Ca6Fe2Sn7 (C2/m)
functional: r²SCAN
average atomic basin volume of calcium from Bader analysis: 15.7 Å3
average atomic basin volume of iron from Bader analysis: 17.8 Å3
average atomic basin volume of tin from Bader analysis: 39.5 Å3

CaMgAl (Imma)
functional: r²SCAN
average atomic basin volume of calcium from Bader analysis: 16.3 Å3
average atomic basin volume of magnesium from Bader analysis: 12.9 Å3
average atomic basin volume of aluminum from Bader analysis: 43.7 Å3